| crystal | system | theory | remark | log10 of the rate of crossing the barrier in s⁻¹ (from the gas at 1 Torr, per free site, 25 °C) | log10 of the rate of crossing the barrier in s⁻¹ (from the gas at 1 Torr, per free site, 250 °C) | log10 of the rate of crossing the barrier in s⁻¹ (from the gas at 1 Torr, per free site, 600 °C) | log10 of the rate constant of crossing the barrier in s⁻¹ (from the adsorbed state, 25 °C) | log10 of the rate constant of crossing the barrier in s⁻¹ (from the adsorbed state, 250 °C) |
|---|---|---|---|---|---|---|---|---|
| amorphous SiO2 with 4.1 F/nm² | etch step (*O)SiF3 + Cl2(g) → *OCl + SiClF3(g) (Cl2 breaking the last Si-O back bond; once the site has reacted with 2 HF), at a site where one Si atom starts bonded to F at 1.56, F at 1.57, F at 1.57, O at 1.60 Å, 1.45 nm² cell | transition-state theory on ωB97M-V//r2SCAN+rVV10 with a CCSD(T) cluster correction | r2SCAN+rVV10 missed its lab check on barriers; a lower path may exist; one patch of a glass that a learned potential made; one site of one small amorphous model; the surface is metastable, as it has a lower form | -55.6 | -31.0 | -17.8 | -49.4 | -23.5 |